DFT results

With HSE, we obtain for Cd₄SnSe₅ in I4/mmm a ΔHf of -0.56 eV per atom.